First-principles data

## NaP (space group P4/mmm)
DFT (PBEsol) results
enthalpy of formation: -0.09 eV atom⁻¹

## Ti3SiO8 (space group P2/m)
DFT (PBEsol) results
enthalpy of formation: -3.03 eV atom⁻¹

## Zr2SnSiO8 (space group Pmmm)
r2SCAN+rVV10 results
remark: doubtful: it includes the strain energy of another functional's geometry
enthalpy of formation: -2.95 eV atom⁻¹

## CdHgSeTe (space group R3m)
r2SCAN meta-GGA results
enthalpy of formation: -0.43 eV atom⁻¹

## yttrium niobate (space group Cmmm)
DFT-LDA results
remark: doubtful: it includes the strain energy of another functional's geometry
enthalpy of formation: -3.37 eV atom⁻¹

## ZnSiPAs (space group R3m)
PET-OMat-S (machine-learned potential) results
enthalpy of formation: -0.10 eV atom⁻¹

## CsRbSnBr6 (space group F-43m)
DFT (PBE) results
enthalpy of formation: -1.33 eV atom⁻¹

## ordered In0.5Ga0.5S (space group P-3m1)
DFT (PBE) results
remark: doubtful: it includes the strain energy of another functional's geometry
enthalpy of formation: -0.56 eV atom⁻¹

## ScInGeS (space group P3m1)
DFT-LDA results
enthalpy of formation: -0.75 eV atom⁻¹

## SnZnTe2 (space group P63mc)
AM05 results
enthalpy of formation: -0.12 eV atom⁻¹

## ordered Hf0.25Ti0.75O2 (space group Immm)
DFT-LDA results
remark: doubtful: it includes the strain energy of another functional's geometry
enthalpy of formation: -3.45 eV atom⁻¹

## lutetium tantalate (space group Pmn21)
DFT (PBEsol) results
enthalpy of formation: -3.13 eV atom⁻¹